Computed values

the surface dissociation step CH₃N(C)CH₂CH₂N(CH₃)CH₃* + * → CH₃N(C)CH₂CH₂N(CH₂)CH₃* + H* on Al/Ni-terminated NiAl(110) was studied in harmonic transition-state theory on r2SCAN+rVV10//rev-vdW-DF2 (remark: the same calculation in rev-vdW-DF2 missed its lab check on barriers), where its log10(k_f/s⁻¹) at 200 °C equals -0.3, its log10(k_f/s⁻¹) at 300 °C equals 2.0, its log10(k_f/s⁻¹) at 400 °C equals 3.6 and its base-10 logarithm of the per-site reverse rate constant in s⁻¹ at 300 °C and unit coverages equals 4.3.
Within LAK on r2SCAN geometries, an O atom (bonded to 1 Ga and 3 Zn; 3.80 Å from the defect) at an O vacancy (charge +2; the missing O was bonded to 1 Ga and 3 Zn; nearest metals Ga at 2.5 Å, Zn at 2.6 Å, Zn at 2.7 Å, Zn at 2.8 Å and Ga at 3.6 Å) in non-crystalline Ga-Zn oxide of metal composition Ga:Zn = 1:1 (remark: such values missed their lab check; a learned potential made the glass; includes a lasting rearrangement of the glass) is found to have a ¹⁷O QCC (C_Q) of 4.01 MHz.
A surface O atom (bonded to 3 Al; 3.0 Å below the adsorbate-free surface's top heavy atom) beside intact adsorbed Si(nPr)Cl3 on amorphous Al₂O₃ bearing 7.2 OH groups per square nanometer (coverage = 0.90/nm2) was studied in r2SCAN ΔSCF on r2SCAN+rVV10 geometries (remark: its lab check passed, but had no case like this; one small patch, and a learned potential made the glass; the surface is metastable, as it has a lower form; at best metastable, as a reacted form is lower; a bond of the surface opens), where its binding energy E_b of the oxygen 1s level with respect to the vacuum level of the surface without adsorbates (calibrated to one measured line) equals 535.63 eV, its O 1s binding energy shift relative to the substrate peak equals -0.40 eV, its initial-state contribution to the O 1s core-level shift relative to the substrate peak equals -0.56 eV and its final-state term of ΔE_B(O 1s) relative to the substrate peak equals 0.16 eV.
free-standing HfO₂(111) (rhombohedral R3 parent phase, thickness of 5 cation layers) (orientation given for a 5.1 × 5.1 × 5.1 Å bulk cell, uncapped, face labels follow the film's initial, as-cut polarization) was studied in one-shot HSE06 on r2SCAN+rVV10 orbitals and geometries (remark: not checked against measurements; the film left that phase as it relaxed, and what it became depends on the search), where its surface excess energy per unit area relative to the parent crystal, averaged over both sides equals 0.873 J/m2 and its ΔE vs. bulk monoclinic (P21/c) equals 451.2 meV per cation.